{"formula": "Cu4Cd2Ge2SeSTe6", "sg": "Cm", "case": "+3% biaxial strain in the (001) plane", "xc": "N12", "volume per atom [Å³ per atom]": 27.4}
{"formula": "Bi1 Se3 Sn1", "sg": "R-3, rhombohedral", "case": "biaxially strained by -0.8% in the (0001) plane", "xc": "r²SCAN+D3(BJ)", "volume per atom [Å³ per atom]": 29.1}